With DFT-HSE06, we obtain for a (110) film of SnPtTe4 (about 11 Å thick ({100} on the underlying cubic axes)) (remark: doubtful: this k-mesh is coarse for a metal) an ionization potential (IP) of 5.12 eV.